crystal	space group	case	theory	result
orthorhombic InMgCa₃	Cmcm, #63	-	GGA-PBEsol	min. optical phonon freq. at Γ (imag. as negative) 42.06 cm⁻¹
B2 MnNi	Pm3̄m, #221	-	GGA-PBEsol	net spin magnetic moment per cell 68.85 μ_B; largest atomic spin magnetic moment 3.425 μ_B
tetragonal AgScSe₂	P4̄2₁m, #113	-	r²SCAN	calculated maximum bandgap in the neighbourhood of the Fermi energy 0.796 eV; calculated E_LUMO − E_HOMO 0.796 eV
G-phase Al₁₂Mn	-	point defect Cr_Mn, substituted fraction x = 1/4	HSE	electronic DOS in a window of about ±0.4 eV centered on the Fermi energy 0.236 states/eV per atom
monoclinic Ni₃PdMn	Cm, #8	-	GGA-PBEsol	unit cell dimension a 4.393 angstrom; lattice constant b 2.537 angstrom; cell parameter along the c axis 10.31 angstrom; ρ_calc 9.850 g/cm^3; mean nearest-neighbor separation 2.452 angstrom; mean Mn–neighbor distance (12 nearest neighbors) 2.481 angstrom
monoclinic SnPb₃S₄	C2/m, #12	(010) surface plane, thickness t = 8.3 Å	r²SCAN	electron affinity χ 3.2 eV
orthorhombic Si₃CGe₂	Imm2, #44	point defect Cᵢ⁰, supercell of 30 atoms	r²SCAN	largest host-atom relaxation distance 0.682 angstrom
orthorhombic GaFe₂Mn	Immm, #71	(100) surface plane, thickness t = 8.8 Å	GGA-PBEsol	surface energy γ 2.3 J/m^2